Im-3m V(110) on C2/m TaSb2(001) by r2SCAN+rVV10 => work of separation 4.03 J/m2, shortest distance across the interface 2.48 Å, work function difference (V minus TaSb2) 1.22 eV
Pmn2_1 tungsten ditelluride (001)/F-43m boron phosphide (110) interface by r2SCAN+rVV10 (remark: this method failed a lab check: work of separation) => work of separation 0.32 J/m2
I-4 ZnAl2Te4(100) on C2/m Ga2O3(100) by r2SCAN+rVV10 => work of separation 0.19 J/m2, shortest distance across the interface 3.16 Å, dipole potential step across the interface -0.32 eV
Pnnm Zr2Se(100)/Fd-3m lanthanum hafnate (110) interface by r2SCAN+rVV10 (remark: this method failed a lab check: work of separation) => work of separation 0.74 J/m2
F-43m ScAuSn(100)/R-3m copper aluminum oxide (01-12) interface by r2SCAN+rVV10 => work of separation 1.11 J/m2, shortest distance across the interface 2.05 Å, dipole potential step across the interface 0.29 eV
Pmc21 AlInN2(110) [wurtzite (10-10)] on P-3m1 AgScSe2(10-10) by r2SCAN+rVV10 => work of separation 1.29 J/m2, shortest distance across the interface 1.91 Å, dipole potential step across the interface -1.21 eV
F-43m cadmium sulfide (100)/C2/m alumina(100) interface by r2SCAN+rVV10 => work of separation 0.52 J/m2, shortest distance across the interface 2.39 Å, dipole potential step across the interface 0.34 eV
I4/mmm Cs2HgO2(001)/F-43m cadmium sulfide (110) interface by r2SCAN+rVV10 => work of separation 0.19 J/m2, shortest distance across the interface 3.64 Å, dipole potential step across the interface -1.68 eV